First-principles data

With PET-MAD-S 1.6 (machine-learned potential), we obtain for Ge2 Si4 V2 W1 (C2/m, monoclinic) a formation enthalpy of -0.22 eV atom⁻¹.
Calculations on Sc3Y2Al2N7 (R3m) with vdW-DF2 (remark: doubtful: it includes the strain energy of another functional's geometry) yield a formation enthalpy of -1.59 eV atom⁻¹.
With DFT (PBEsol), we obtain for MoCoSi (P4/nmm) a formation enthalpy of -0.47 eV atom⁻¹.
With DFT (PBEsol), we obtain for Fe1 Hf2 Zn1 (P4/mmm, tetragonal) a formation enthalpy of -0.28 eV atom⁻¹.